{"compound": "an O vacancy holding one H in amorphous In-Ga oxide (In:Ga = 1:2)", "system": "charge -1, with H bonded to Ga at 1.56 Å, and 2.56 Å from the nearest O", "method": "DFT-r2SCAN", "remark": "a learned potential made the glass; this method's wavenumbers just missed their lab check", "highest harmonic wavenumber of H [cm-1]": 1922, "Bader charge of H [e]": -0.42}
{"compound": "interstitial H in amorphous In-Ga-Zn oxide (In:Ga:Zn = 2:2:1)", "system": "charge -1, with H bonded to Zn at 1.64 Å, In at 1.93 Å, and 2.63 Å from the nearest O", "method": "DFT-r2SCAN", "remark": "a learned potential made the glass; this method's wavenumbers just missed their lab check", "highest harmonic wavenumber of H [cm-1]": 1543, "Bader charge of H [e]": -0.43}
{"compound": "H interstitial in low-density amorphous InGaZnO₄ (5.24 g/cm³)", "system": "q = -1, H–Zn = 1.68 and 1.82 Å, nearest O at 2.65 Å from H", "method": "DFT-r2SCAN", "remark": "a learned potential made the glass; this method's wavenumbers just missed their lab check", "highest harmonic wavenumber of H [cm-1]": 1425, "Bader charge of H [e]": -0.44}
{"compound": "H-occupied O vacancy in amorphous Ga-Zn oxide with Ga:Zn = 1:1", "system": "charge -1, H coordinated by Zn at 1.57 Å and Ga at 1.84 Å, nearest-neighbour O of H at 2.32 Å", "method": "DFT-r2SCAN", "remark": "a learned potential made the glass; this method's wavenumbers just missed their lab check", "highest harmonic wavenumber of H [cm-1]": 1776, "Bader charge of H [e]": -0.43}
{"compound": "V_O containing one H in amorphous In_5Ga_1Zn_6O_x", "system": "charge -1, H coordinated by Zn at 1.64 Å and In at 2.24 Å, nearest-neighbour O of H at 2.61 Å", "method": "DFT-r2SCAN", "remark": "a learned potential made the glass; this method's wavenumbers just missed their lab check", "highest harmonic wavenumber of H [cm-1]": 1438, "Bader charge of H [e]": -0.47}
{"compound": "an O vacancy holding one H in amorphous In-Ga-Zn oxide (In:Ga:Zn = 2:1:3)", "system": "charge +1, with H bonded to Zn at 1.59 Å, Zn at 1.84 Å, and 2.75 Å from the nearest O", "method": "DFT-r2SCAN", "remark": "a learned potential made the glass; this method's wavenumbers just missed their lab check", "highest harmonic wavenumber of H [cm-1]": 1644, "Bader charge of H [e]": -0.41}
{"compound": "V_O containing one H in amorphous In_2Ga_1Zn_1O_x", "system": "q = +1, H–In = 1.88 and 2.19 Å, nearest O at 2.73 Å from H", "method": "DFT-r2SCAN", "remark": "a learned potential made the glass; this method's wavenumbers just missed their lab check", "highest harmonic wavenumber of H [cm-1]": 1334, "Bader charge of H [e]": -0.49}
{"compound": "an O vacancy holding one H in amorphous In-W oxide (In:W = 14:1)", "system": "charge +1, with H bonded to In at 1.91 Å, In at 2.06 Å, and 2.63 Å from the nearest O", "method": "DFT-r2SCAN", "remark": "a learned potential made the glass; this method's wavenumbers just missed their lab check", "highest harmonic wavenumber of H [cm-1]": 1272, "Bader charge of H [e]": -0.46}
{"compound": "V_O containing one H in amorphous In_1Ga_4Zn_1O_x", "system": "q = +1, H–Ga = 1.74 and 1.76 Å, nearest O at 2.68 Å from H", "method": "DFT-r2SCAN", "remark": "a learned potential made the glass; this method's wavenumbers just missed their lab check", "highest harmonic wavenumber of H [cm-1]": 1439, "Bader charge of H [e]": -0.48}
{"compound": "V_O containing one H in amorphous In_3Ga_1Zn_1O_x", "system": "charge +1, H coordinated by Ga at 1.86 Å and In at 2.29 Å, nearest-neighbour O of H at 2.54 Å", "method": "DFT-r2SCAN", "remark": "a learned potential made the glass; this method's wavenumbers just missed their lab check", "highest harmonic wavenumber of H [cm-1]": 1050, "Bader charge of H [e]": -0.55}
{"compound": "H-occupied O vacancy in amorphous In-Ga oxide with In:Ga = 1:1", "system": "charge -1, H coordinated to Ga at 1.56 Å, nearest-neighbour O of H at 2.77 Å", "method": "DFT-r2SCAN", "remark": "a learned potential made the glass; this method's wavenumbers just missed their lab check", "highest harmonic wavenumber of H [cm-1]": 1880, "Bader charge of H [e]": -0.40}
{"compound": "H at an interstitial site in amorphous In-Ga-Zn oxide (In:Ga:Zn = 3:2:1 at. ratio)", "system": "q = -1, H–In = 1.86 and 2.17 Å, nearest O at 2.39 Å from H", "method": "DFT-r2SCAN", "remark": "a learned potential made the glass; this method's wavenumbers just missed their lab check", "highest harmonic wavenumber of H [cm-1]": 1380, "Bader charge of H [e]": -0.47}
{"compound": "H at an interstitial site in amorphous In-Ga-Zn oxide (In:Ga:Zn = 2:3:1 at. ratio)", "system": "charge -1, H coordinated by In at 1.79 Å and Ga at 1.83 Å, nearest-neighbour O of H at 2.33 Å", "method": "DFT-r2SCAN", "remark": "a learned potential made the glass; this method's wavenumbers just missed their lab check", "highest harmonic wavenumber of H [cm-1]": 1671, "Bader charge of H [e]": -0.43}
{"compound": "interstitial H in amorphous In2O3", "system": "charge -1, with H bonded to In at 1.82 Å, In at 2.03 Å, and 2.37 Å from the nearest O", "method": "DFT-r2SCAN", "remark": "a learned potential made the glass; this method's wavenumbers just missed their lab check", "highest harmonic wavenumber of H [cm-1]": 1557, "Bader charge of H [e]": -0.44}
{"compound": "H-occupied O vacancy in amorphous In-Zn oxide with In:Zn = 1:1", "system": "+1 charge state, H coordinated to two Zn (1.68, 1.73 Å) and one In (2.42 Å), nearest O 2.99 Å from H", "method": "DFT-r2SCAN", "remark": "a learned potential made the glass; this method's wavenumbers just missed their lab check", "highest harmonic wavenumber of H [cm-1]": 1457, "Bader charge of H [e]": -0.44}
{"compound": "interstitial hydrogen in amorphous indium gallium oxide (In:Ga = 2:1)", "system": "charge -1, H coordinated to In at 1.85 Å, nearest-neighbour O of H at 2.54 Å", "method": "DFT-r2SCAN", "remark": "a learned potential made the glass; this method's wavenumbers just missed their lab check", "highest harmonic wavenumber of H [cm-1]": 1337, "Bader charge of H [e]": -0.46}
{"compound": "H-occupied O vacancy in amorphous In-Zn oxide with In:Zn = 1:2", "system": "q = +1, H–In = 1.90 and 1.94 Å, nearest O at 2.50 Å from H", "method": "DFT-r2SCAN", "remark": "a learned potential made the glass; this method's wavenumbers just missed their lab check", "highest harmonic wavenumber of H [cm-1]": 1532, "Bader charge of H [e]": -0.47}
{"compound": "V_O containing one H in amorphous In_2Ga_1Zn_2O_x", "system": "q = -1, H–Zn = 1.70 and 1.71 Å, nearest O at 2.62 Å from H", "method": "DFT-r2SCAN", "remark": "a learned potential made the glass; this method's wavenumbers just missed their lab check", "highest harmonic wavenumber of H [cm-1]": 1464, "Bader charge of H [e]": -0.47}
{"compound": "interstitial hydrogen in amorphous indium gallium oxide (In:Ga = 3:1)", "system": "q = -1, H–In = 1.81 and 2.07 Å, nearest O at 2.52 Å from H", "method": "DFT-r2SCAN", "remark": "a learned potential made the glass; this method's wavenumbers just missed their lab check", "highest harmonic wavenumber of H [cm-1]": 1535, "Bader charge of H [e]": -0.43}
{"compound": "H-occupied O vacancy in amorphous In-Zn oxide with In:Zn = 5:1", "system": "q = +1, μ₃-H with r(In–H) = 1.95, 1.98, 2.18 Å and shortest r(O···H) = 2.74 Å", "method": "DFT-r2SCAN", "remark": "a learned potential made the glass; this method's wavenumbers just missed their lab check", "highest harmonic wavenumber of H [cm-1]": 1342, "Bader charge of H [e]": -0.48}
{"compound": "H-occupied O vacancy in amorphous Ga-Zn oxide with Ga:Zn = 1:2", "system": "charge +1, H coordinated by Ga at 1.61 Å and Zn at 1.91 Å, nearest-neighbour O of H at 2.62 Å", "method": "DFT-r2SCAN", "remark": "a learned potential made the glass; this method's wavenumbers just missed their lab check", "highest harmonic wavenumber of H [cm-1]": 1713, "Bader charge of H [e]": -0.41}
{"compound": "interstitial hydrogen in amorphous indium gallium oxide (In:Ga = 1:5)", "system": "charge -1, H coordinated by Ga at 1.57 Å and In at 2.08 Å, nearest-neighbour O of H at 2.54 Å", "method": "DFT-r2SCAN", "remark": "a learned potential made the glass; this method's wavenumbers just missed their lab check", "highest harmonic wavenumber of H [cm-1]": 1874, "Bader charge of H [e]": -0.42}
{"compound": "H-occupied O vacancy in amorphous Ga-Zn oxide with Ga:Zn = 5:1", "system": "q = -1, H–Ga = 1.62 and 1.79 Å, nearest O at 2.54 Å from H", "method": "DFT-r2SCAN", "remark": "a learned potential made the glass; this method's wavenumbers just missed their lab check", "highest harmonic wavenumber of H [cm-1]": 1737, "Bader charge of H [e]": -0.45}
{"compound": "interstitial hydrogen in amorphous gallium zinc oxide (Ga:Zn = 2:1)", "system": "charge -1, H coordinated by Ga at 1.58 Å and Zn at 2.10 Å, nearest-neighbour O of H at 2.49 Å", "method": "DFT-r2SCAN", "remark": "a learned potential made the glass; this method's wavenumbers just missed their lab check", "highest harmonic wavenumber of H [cm-1]": 1805, "Bader charge of H [e]": -0.42}